Simulation summary

| crystal | symmetry | system | method | remark | magnetization M [μB per atom] | experiment |
|---|---|---|---|---|---|---|
| anti-ThCr2Si2-type BiGd2O2 | - | under biaxial strain of +1% in the (001) plane | BLYP+U | - | 2.80 | - |
| trigonal MoCrSn2S8 | #156 | - | mTASK | not the ground state | 0.17 | - |
| L12 CrPt3 | Pm-3m | - | DFT-PBEsol | - | 0.67 | saturation moment per atom = 0.545 μB (Cu3Au type, 0 K, ordered state) |
| NaRuF6 | R-3 | -1% biaxial strain in the (0001) plane | r2SCANh | - | 0.38 | - |
| orthorhombic Al2TiMg5 | #21 | - | SCAN | - | 0.27 | - |
| Mn5Pb | Cmmm | - | WC | - | 0.52 | - |
| cubic CrYF6 | #225 | - | DFT (LDA) | - | 0.38 | - |
| spinel Ni2GeO4 | - | at p = 4 GPa | DFT-HSE06 | - | 0.57 | - |